Compound & Space group & System & Theory & Remark & Result \\
\hline
α-aluminium oxide & R-3c, No. 167 & H_i–Mg_Al pair, net spin moment: 2 μB for charge +2, 1 μB for charge +1 & HISS & it has rearranged away from the named sites; one charge is never the lowest (negative U); such values missed their lab check & reorganisation energy λ for q = +2, starting at the q = +1 equilibrium geometry 1.57 eV; Huang-Rhys parameter for charge state +2, from the relaxed geometry of charge state +1 23; accepting-mode phonon energy ħΩ for charge state +2, along the +2/+1 configuration coordinate 60 meV; reorganisation energy λ for q = +1, starting at the q = +2 equilibrium geometry 1.69 eV; Huang-Rhys parameter for charge state +1, from the relaxed geometry of charge state +2 24; accepting-mode phonon energy ħΩ for charge state +1, along the +2/+1 configuration coordinate 64 meV \\
a-SiO2 on a-InGaZnO4 (model 2) & - & Zn atom (bonded to 2 O at 1.91 to 1.93 Å and 1 N at 1.92 Å; bonded to the added N; 1.0 Å into the amorphous InGaZnO4 from the interface) at an O vacancy with 2 N in place of 2 O beside it (charge 0; 2.6 Å into the amorphous InGaZnO4 from the interface) in a stack & HSE06 ΔSCF & atoms' shifts narrowly missed their lab check; one small model of the interface; includes a wider rearrangement of the stack; atoms move off their sites & core-level shift (CLS) of Zn 2p from its mean binding energy inside the pristine (defect-free) amorphous InGaZnO4 0.00 eV \\
a-InGaO (In:Ga = 2:1) & - & O atom (bonded to 2 In and 2 Ga; 2.51 Å from the defect) at an O vacancy holding two H (charge 0; as two H on metals; the missing O was bonded to 1 In and 2 Ga; nearest metals Ga at 1.9 Å, Ga at 2.0 Å, In at 2.5 Å, In at 3.1 Å and In at 3.3 Å) & r2SCAN & such values missed their lab check; a learned potential made the glass & ¹⁷O quadrupolar coupling constant C_Q -2.35 MHz; EFG tensor asymmetry 0.80 \\
hexagonal tungsten monocarbide & P-6m2, No. 187 & substrate-free layer, 0.71 nm thick, parallel to the (0001) plane, 5 atomic planes, W termination on each side, ordered Cl adsorption on the top surface at 6.8 atoms nm⁻² & r2SCAN & - & separation of atomic planes 1 and 2 from the top after relaxation 1.348 Å; separation of atomic planes 2 and 3 from the top after relaxation 1.451 Å; separation of atomic planes 3 and 4 from the top after relaxation 1.428 Å \\
CNH2 adsorbed on Al-terminated D023-ZrAl3(110) & - & - & rev-vdW-DF2 & - & closest C(ads)–Al(surf) contact 1.98 Å; carbon–nitrogen bond length in the adsorbate 1.33 Å; nitrogen–hydrogen bond length in the adsorbate 1.02 Å \\
an As vacancy near the interface of Al2O3 on As-terminated GaAs(001) & - & 3.6 Å into the GaAs from interface 1, the upper As-terminated (001) face of GaAs against Al2O3, at a site bonded to 4 Ga & TASK & one site in one model; one charge is only metastable; includes a wider rearrangement of the stack; the defect moves or rebonds away from this site; the same calculation in HSE06 missed its lab check & ε(+3/+1) − E_VBM, GaAs -0.39 eV; ε(+2/+1) − E_VBM, GaAs -0.78 eV \\
hexagonal cadmium(II) selenide & P63mc, No. 186 & Ca_Cd at the (0001) I2 stacking fault, q = 0, with respect to the same defect in the bulk & r2SCAN (VASP) & not checked against measurements & E_site at d = 0.4 Å from the fault center (cation-face side, cubic layer) 0.035 eV; E_site (cubic stacking, 3.1 Å from the fault midplane toward the anion face) 0.016 eV; site energy at 4.0 Å from the fault center toward the cation face (hexagonal stacking) 0.022 eV; site energy at 11.1 Å from the fault center toward the cation face (hexagonal stacking) 0.000 eV \\
baddeleyite-type hafnium dioxide & - & W_Hf–Al_Hf pair, charge 0, spin 1/2, about C1 symmetry, nucleus: Hf with 7 O at 2.02 to 2.24 Å, 3.38 Å from the atom with the most spin & HSE06 & hardly checked against measurements for such a metal; the isotropic part lacks core polarization & smallest-magnitude principal value of the ¹⁷⁷Hf hyperfine tensor 28.4 MHz; intermediate-magnitude principal value of the ¹⁷⁷Hf hyperfine tensor 29.3 MHz; ¹⁷⁷Hf principal hyperfine coupling constant (largest in magnitude) 32.0 MHz \\
Mn-doped Rh(111)/bilayer graphene coincidence interface & - & 1 solute atom/0.81 nm², supercell matching 13:16 surface cells, rotation θ = 13.9°, ε(graphene) = -1.6%, -1.6% & RPBE+D4 & the same calculation in r2SCAN missed its lab check; an idealized interface, with no sites tried inside the graphene; its dispersion energy is unsure; its electronic state is unsure & Rice–Wang ΔW_sep per solute atom (solute on the graphene fracture surface, < 0 if embrittling) 4.13 eV \\
Si0.5Ge0.5(100)-(2×1):Cl with one Cl per dimer atom & - & surface Si atom (bonded to Cl, Ge and Si, and to O of the adsorbate; 2.3 Å below the adsorbate-free surface's top heavy atom) beside intact adsorbed O2, 0.82 nm⁻² coverage & r2SCAN+rVV10 & one random arrangement of the alloy; at best metastable, as a reacted form is lower; a bond of the surface opens & interatomic distance between bonded Si and Cl atoms 2.19 Å; interatomic distance between bonded Si and Ge atoms 2.33 Å; silicon–silicon bond length 2.35 Å; Si(surface)-O(adsorbate) bond distance 1.66 Å \\
reaction ScCp3* → ScCp2* + (Cp)* on Al/Sc-terminated Al3Sc(111) precovered with 6.9 H per nm² & - & surface cell area 2.03 nm² & RPBE//rev-vdW-DF2 & the surface itself rearranges; the search may have missed a lower arrangement of the layer; only an estimate, as no saddle converged & forward activation barrier from the adsorbed reactant 0.66 eV \\
reaction Co(tmeda)Cl2(g) + 3 SiH2I2(g) → CoSi2(s) + tmeda(g) + SiCl2(g) + 3 H2(g) + 3 I2(g) & - & tmeda: tetramethylethylenediamine & optB88-vdW//rev-vdW-DF2 & this method missed its lab check, putting depositions too far uphill & E_elec(products) − E_elec(reactants) 3.13 eV; free energy of reaction, ΔGr, at 200 °C and a partial pressure of 1 bar for each gas 0.73 eV; free energy of reaction, ΔGr, at 300 °C and a partial pressure of 1 bar for each gas 0.29 eV; free energy of reaction, ΔGr, at 400 °C and a partial pressure of 1 bar for each gas -0.15 eV \\
bixbyite indium sesquioxide & - & N_O–Ga_In pair, charge 0, spin 1/2, on the In site with 6 O at a mean 2.19 Å, about C1 symmetry, nucleus: N with 1 Ga at 2.00 Å and 3 In at 2.18 to 2.49 Å, part of the defect and with the most spin & r2SCAN on HSE06 geometries & in a test radical the isotropic part was over 25% off the all-electron value & isotropic hyperfine parameter A_iso of ¹⁴N 51.4 MHz; ¹⁴N anisotropic hyperfine constant b (A∥ = a + 2b) 36.8 MHz \\
α-cristobalite SiO2(101) with 4.9 single silanols per nm² & - & reaction O-WF3(OH)2* + H2O → O-WF2(OH)3* + HF (co-reactant's ligand exchange; following O-H* + WF6 → O-WF5* + HF and then O-WF5* + H2O → O-WF4(OH)* + HF and then O-WF4(OH)* + H2O → O-WF3(OH)2* + HF; the grafted W is bonded to one O of the surface), 1.63 nm² cell & r2SCAN+rVV10 & - & ZPE contribution to Ea (from the adsorbed state) -0.02 eV; ΔZPE (separated reactants → transition state) 0.09 eV; change in zero-point energy upon adsorption, before any reaction 0.11 eV; zero-point energy correction to the reaction energy (separated reactants to separated products) -0.04 eV \\
zircon-type ZrSiO4 & - & V_Zr defect, charge -1, spin 1/2, about C1 symmetry, nucleus: Si with 4 O at 1.63 Å, 3.47 Å from the atom with the most spin & PBEsol on HSE06 geometries & this charge is never the stable one; the state is in doubt & integrated spin magnetization in the atom's Voronoi volume 0.000 electrons \\
pristine Cu(111) & - & C atom (bonded to 3 H and C) of intact adsorbed C2H5, 1.14 nm⁻² coverage & r2SCAN ΔSCF on r2SCAN+rVV10 geometries & - & C 1s core-level binding energy relative to EF (calibrated against one experimental peak) 284.38 eV \\